Calculated properties

When the reaction Hf(NEtMe)4 → Hf(NEtMe)3* + NEtMe* (Hf(NEtMe)4 = tetrakis(ethylmethylamido)hafnium) at a full inhibitor layer of 3-hexyne (bound by hexyne → C6H9* + ½ H2; 3.4 per nm²) on bare W(110) (1.48 nm² cell) is calculated with r²SCAN+rVV10 (remark: not checked against measurements; from a constrained structure, not a true saddle), the apparent barrier (transition state vs. separated reactants) is 4.90 eV, the reaction barrier from the adsorbed state is 5.74 eV and the inhibitor-induced shift in transition-state energy (inhibited minus uninhibited surface, each at its best site) is 8.16 eV. We ran PBEsol on r²SCAN geometries on shear displacement of 1/6[11-2] across the (111) slip plane in GaAs (space group No. 216) (in the glide set, with 10×10²⁰ free electrons per cm³) (remark: not checked against measurements) and found that its unstable stacking-fault energy, relaxed only along the normal is 1279 mJ/m² and its generalised stacking fault energy at complete slip, with relaxation restricted to the normal direction is 44.0 mJ/m². When MeOH adsorbed on α-cristobalite SiO2(101) with 4.9 single silanols per nm² (coverage 0.61 per nm², intact) is calculated with HSE06-D3//r²SCAN+rVV10 (remark: the same calculation in r2SCAN+rVV10 missed its lab check), the adsorption energy (negative if bound) is -0.80 eV. We ran ωB97M-V//PBE0-D3(BJ) on the gas-phase reaction AlMe2(Me-amd) → AlMe(Me-amd) + Me (Me-amd: N,N'-dimethylacetamidinato) (remark: not checked against measurements) and found that its DH_298 (bond dissociation enthalpy) is 370.6 kJ mol⁻¹, its Gibbs free energy change of the reaction at 298 K and 1 bar is 323 kJ mol⁻¹, its Gibbs free energy change of the reaction at 500 K and 1 bar is 289 kJ mol⁻¹ and its Gibbs free energy change of the reaction at 700 K and 1 bar is 256 kJ mol⁻¹.